Computed values

Formula  Space group  Case  Theory  Remark  Static k value  experimental value
LaLuO<sub>3</sub> (lanthanum lutetium oxide)  No. 156  -  PBE  -  24  LaLuO3 (perovskite, Pnma): static permittivity = 22 (single crystal)
sphalerite (zinc sulfide)  -  +1% uniaxial strain along [110], other dimensions held  PBE  -  10  unstrained ZnS (β, F-43m): static permittivity = 8.3
rock-salt sodium iodide  -  -  PBEsol  -  7  static permittivity = 7.28 (298 K)
wurtzite AlN  P63mc  at 10 GPa  PBEsol  -  8  AlN (hexagonal, P63mc) at ambient pressure: static permittivity = 9.1
zinc-blende Si<sub>0.5</sub>Ge<sub>0.5</sub>  No. 216  +1.8% shear strain between [110] and [001]  r2SCAN  -  13  -
Rb4GaVF12  P-3m1  -  PBEsol  doubtful  7  -
ordered Ge<sub>0.5</sub>Si<sub>0.5</sub>O<sub>2</sub>  No. 65  +1.6% biaxial strain in the (001) plane  PBEsol  -  14  -
rock-salt strontium telluride  No. 225  +2% uniaxial strain along [111], other dimensions held  PBE  -  12  -
Na<sub>3</sub>AsS<sub>4</sub> (sodium thioarsenate)  No. 215  -  PBEsol  -  3  -
Cs2PtI6  Fm-3m  -  r2SCAN  doubtful  7  -
ordered Ga<sub>0.75</sub>Al<sub>0.25</sub>N  No. 156  +2% uniaxial strain along [0001]  PBE  -  10  -
low quartz (silica)  -  +3% biaxial strain in the (0001) plane  PBEsol+D3(BJ)-ATM  -  5  unstrained SiO2 (quartz, P3121): static permittivity = 4.52